Simulation summary

Formula; Symmetry; System; Functional; Remark; Formation energy [eV/atom]; experiment
WHfS4; Cmm2; -; HSE06+D3(BJ); doubtful: it includes the strain energy of another functional's geometry; -1.2; -
Hf3Zr3MnInBi; P-6; 1 + 1 superlattice; DFT-LDA; doubtful: it includes the strain energy of another functional's geometry; -0.2; -
Co₄Ag₂AlSn; P4/mmm, tetragonal; 1 + 1 superlattice; MACE-MPA-0 (machine-learned potential); doubtful: it relaxed to a cell whose proportions differ from the given one's by over 8%; 0.2; -
Cu₃Ni₃Li₂; R-3m, rhombohedral; 1 + 1 superlattice; LAK; doubtful: it includes the strain energy of another functional's geometry; 0.1; -
SrCaAu₂Bi₂; P3m1, trigonal; 2 + 2 superlattice; r2SCAN meta-GGA; -; -0.8; -
VWBC; Pmm2, orthorhombic; 2 + 2 superlattice; SCAN; doubtful: it includes the strain energy of another functional's geometry; -0.1; -
SnWO₄; I4₁md, tetragonal; -; r2SCAN meta-GGA; doubtful: the cells may be in different spin or electronic states, so their differences needn't come from the stated change; -1.8; SnWO4 (phase not stated): formation enthalpy -1163 kJ/mol (298 K)
Hf₃Al; Pmmn, orthorhombic; -; rMS-RPBEl; doubtful: it includes the strain energy of another functional's geometry; -0.2; -
Sc₄Fe₄Si₃Ge; Pm, monoclinic; -; HSE06 hybrid DFT; doubtful: it includes the strain energy of another functional's geometry; -0.2; -
Ti₆SnGeN₂; Amm2, orthorhombic; 1 + 1 superlattice; r2SCAN+SOC; doubtful: it includes the strain energy of another functional's geometry; -1.2; -
Cu₂TlInSe₄; I-4, tetragonal; 1 + 1 superlattice; MS-B86bl; doubtful: it includes the strain energy of another functional's geometry; -0.3; -
AgCu₃Au₃In; P-6m2, hexagonal; 3 + 3 superlattice; DFT (PBEsol); -; 0.0; -
SrO2; C2/c; -; DFT (PBEsol); -; -2.0; SrO2 (I4/mmm): formation enthalpy -153.6 kcal/mol (298 K)
Pd₃Cu₂Sb; Cmmm, orthorhombic; -; r2SCAN meta-GGA; -; -0.2; -
ScInTe₂; P-6m2, hexagonal; 2 + 2 superlattice; DFT (PBEsol); -; -0.8; -
Nb₂Co₄AlGa; P4/nmm, tetragonal; 2 + 2 superlattice; DFT (PBEsol); -; -0.4; -
TaRuSi; P-6m2, hexagonal; -; DFT (PBEsol); -; -0.6; -
RbBrCl₂; R-3m, rhombohedral; -; r2SCAN meta-GGA; -; -1.3; RbBrCl2 (phase not stated): formation enthalpy -116.2 kcal/mol (298 K)
ordered Cd₀.₅Hg₀.₅As₂; F222, orthorhombic; -; PET-OMAD-S (machine-learned potential); -; 0.0; -
ScCoC2; Amm2; -; MACE-MPA-0 (machine-learned potential); -; -0.4; -
Hf4ZnSn; P4/mmm; 1 + 1 superlattice; HSE06 hybrid DFT; -; -0.2; -
SrYLuH₈; Pmmm, orthorhombic; 1 + 1 superlattice; r2SCAN meta-GGA; -; -0.5; -
MgGa₂Se₄; P-42m, tetragonal; -; SCAN; doubtful: it includes the strain energy of another functional's geometry; -0.9; -
Ti3Sn; Pm-3m; -; DFT (PBEsol); -; -0.3; -
TaFeNi₂; P4/mmm, tetragonal; -; RPA@PBEsol; doubtful: it includes the strain energy of another functional's geometry; -0.2; -
LaNiSnGe; Cmcm, orthorhombic; -; revTPSS; doubtful: it includes the strain energy of another functional's geometry; -0.8; -
WIr₂Ga; P4/mmm, tetragonal; -; MS-B86bl; doubtful: it includes the strain energy of another functional's geometry; -0.4; -
Ta₄VW; Pmmm, orthorhombic; 1 + 1 superlattice; MS-B86bl; doubtful: it includes the strain energy of another functional's geometry; 0.0; -
MgAuB₄; P6/mmm, hexagonal; 2 + 2 superlattice; DFT (PBEsol); -; 0.3; -
Ag₂PbSe₃; Cmc2₁, orthorhombic; -; r2SCAN meta-GGA; -; -0.2; -
Pt2Pd2Ni2AlGa; Pmmm; 2 + 2 superlattice; HSE06 hybrid DFT; doubtful: the cell isn't fully relaxed; -0.7; -
CrCu₂In; Fm-3m, cubic; -; WC; -; 0.2; -